Q: What does r2SCAN+rVV10 give for the band of the O-H stretch of weakly hydrogen-bonded OH bonded to Si (the higher in wavenumber of 2 such; 2 modes per cell) at the reacting site before the step O-H* + SiMe2(NMe2)2 → O-SiMe2(NMe2)* + HNMe2 on OH-terminated α-cristobalite SiO2(101) with 4.9 single Si-OH groups per nm² (slab model with a cell area of 1.6 nm²) (remark: not checked against measurements)?
A: The infrared intensity (per cell, field normal to the surface) is 8.4 km/mol.

Task: estimate the r2SCAN+rVV10 result for the band of the antisymmetric Hf-Cl stretch of Cl bonded to Hf (mixed with the motion of the slab's own bonds; one mode per cell) at the reacting site after the step HfCl3* → HfCl2* + Cl* (earlier: HfCl4 dissociates at its bond to Cl) on p(2×2) buckled-dimer reconstruction of clean Si(100) (slab model with a cell area of 1.2 nm²) (remark: not checked against measurements; the product may have lower forms; less sure, as it couples to atoms that were held).
Answer: infrared intensity (per cell, field normal to the surface) 6.6 km/mol

Task: estimate the rev-vdW-DF2 result for the band of the bend of CH bonded to two C and two W (mixed with the bend of CH bonded to two C and W; C-C stretch of CH bonded to two C and W; the 2nd highest in wavenumber of 5 such; one mode per cell) at the reacting site after the step RuCp2 → Ru(C5H5)* + C5H5* on bare W(110) (1.1 nm² cell) (remark: not checked against measurements; the product may have lower forms).
Answer: infrared intensity (per cell, field normal to the surface) 0.3 km/mol

Q: What does rev-vdW-DF2 give for the band of the torsion of NH2 bonded to Si (mixed with the wag of NH2 bonded to Si; one mode per cell) at the reacting site before the step N-H* + N-Hf(NH2)3* → (N)2Hf(NH2)2* + NH3 (earlier: HfCl4 binds at N-H and loses Cl as HCl, then NH3 replaces the grafted group's Cl with NH2, releasing HCl (three times)) on β-phase Si3N4 (0001) surface with areal densities of 6.0 NH2/nm² and 6.0 NH/nm² (slab model with a cell area of 1.5 nm²) (remark: not checked against measurements)?
A: The infrared intensity (per cell, field normal to the surface) is 0.1 km/mol.